Simulation summary

According to r2SCAN, cubic CsFeO₂ has a magnetic moment per atom of 0.00 μB/atom.
At the r2SCAN level, Be₄FeMn (space group F-43m) shows a magnetic moment per atom of 0.65 μB/atom.
According to r2SCAN, Ca2AsF (space group Pmmn) has a magnetic moment per atom of 0.00 μB/atom.
According to r2SCAN, Mg2TaNi3 (space group P-3m1) has a magnetic moment per atom of 0.00 μB/atom.
According to r2SCAN, CaO₆S₂ (space group P2₁/c) has a magnetic moment per atom of 0.00 μB/atom.
In experiments on NdN (Fm-3m), the saturation moment per atom is 1.55 μB (NaCl type, 0 K). At the PBE level, NdN (space group Fm-3m) (remark: 4f moments left out) shows a magnetic moment per atom of 0.00 μB/atom.
At the r²SCAN+rVV10 level, MnNi₂P₂ (space group Fmmm) shows a magnetic moment per atom of 0.00 μB/atom.
At the r2SCAN level, MgIn2SnSb4 (space group I-42m) shows a magnetic moment per atom of 0.00 μB/atom.
According to r2SCAN, FeNaSe₂ (space group Pna2₁) has a magnetic moment per atom of 0.00 μB/atom.
According to PBE, Gd₂S₄Zn (space group Pc) has a magnetic moment per atom of 0.00 μB/atom.
At the r²SCAN+D4 level, cinnabar-type mercury telluride shows a magnetic moment per atom of 0.00 μB/atom.
According to r2SCAN, H₆MgNi (space group P4₂/mmc) has a magnetic moment per atom of 0.00 μB/atom.
At the r2SCAN level, Ge₂Pt₃Sr (space group P6/mmm) shows a magnetic moment per atom of 0.00 μB/atom.
According to r2SCAN, As₂TiV (space group P-3m1) has a magnetic moment per atom of 0.00 μB/atom.
At the r²SCAN+rVV10 level, Mn2PSe (space group C2) shows a magnetic moment per atom of 0.00 μB/atom.
According to PBE, Ca2MnGe2 (space group P4/mbm) has a magnetic moment per atom of 0.00 μB/atom.
According to r²SCAN+D4, GaIO (space group P4/nmm) has a magnetic moment per atom of 0.00 μB/atom.
Measurements on Co3B (Pnma) find a saturation moment per atom of 0.84 μB (printed per 3d atom). According to PBE, tricobalt boride (Co₃B) (space group Pnma) has a magnetic moment per atom of 0.89 μB/atom.
At the r2SCAN level, CrNaO₄Ti (space group Pmma) shows a magnetic moment per atom of 0.00 μB/atom.
According to r2SCAN, In₂S₄Si (space group I-4) has a magnetic moment per atom of 0.00 μB/atom.
At the r2SCAN level, Cd₂GaKTe₄ (space group I-4) shows a magnetic moment per atom of 0.00 μB/atom.
According to r2SCAN, Li3BeBrF4 (space group R3m) has a magnetic moment per atom of 0.00 μB/atom.
At the HSE06 level, sodium sulfite (Na₂SO₃) (space group P-3) shows a magnetic moment per atom of 0.00 μB/atom.
At the r²SCAN+rVV10 level, gold oxychloride (AuOCl) (space group R-3) shows a magnetic moment per atom of 0.00 μB/atom.
At the r²SCAN+rVV10 level, FeFrSe₂ (space group C2/c) shows a magnetic moment per atom of 0.00 μB/atom.
According to r2SCAN, BLiMg₂Ni₅ (space group I4mm) has a magnetic moment per atom of 0.00 μB/atom.
According to r2SCAN, Ba3TaBi2As3 (space group P63/mcm) has a magnetic moment per atom of 0.00 μB/atom.
At the r2SCAN level, AuMg₃ (space group Pnma) shows a magnetic moment per atom of 0.00 μB/atom.
According to r²SCAN+rVV10, I₂InLa₂ (space group P-3m1) has a magnetic moment per atom of 0.00 μB/atom.
According to r²SCAN+U, KLaFe4O8 (space group P-31m) has a magnetic moment per atom of 0.00 μB/atom.
According to r2SCAN, GeNi₂Ti (space group Fm-3m) has a magnetic moment per atom of 0.00 μB/atom.
According to PBE, KBCl4 (space group Pmn21) has a magnetic moment per atom of 0.00 μB/atom.